DFT results

HSE06 hybrid DFT predicts that a freestanding sheet of monoclinic ScGe2Sb3Te8 (Cm, No. 8) (layer count 2) (remark: doubtful) has an electron work function of 4.41 eV.
MS-PBEl gives a hexagonal Mg3Y3Au2Ga(10-10) slab (P-62m, No. 189) (19.7 Å thick film) an electron work function of 3.20 eV.
SCAN+rVV10 predicts that a tetragonal AgCuZn2(100) slab (I-4m2, No. 119) (3.7 Å thick film) has an electron work function of 4.34 eV.
MVS gives a monoclinic Sc6Se5(110) slab (C2/m, No. 12) (10.8 Å thick film) an electron work function of 2.97 eV.
DFT (PBEsol) gives the (101) surface of BaAl2Si2 (I4/mmm) (8.0 Å film) an electron work function of 4.13 eV.
r2SCAN+SOC predicts that a tetragonal V3W3N4(110) slab (P4mm, No. 99) (6.1 Å thick film) has an electron work function of 3.83 eV.
r2SCAN+D3(BJ)-ATM gives a tetragonal LaPdGe2Si(100) slab (I4mm, No. 107) (6.7 Å thick film) an electron work function of 3.95 eV.
DFT-LDA predicts that a rhombohedral Zn6InGa8(0001) slab (R-3, No. 148) (9.4 Å thick film) has an electron work function of 4.19 eV.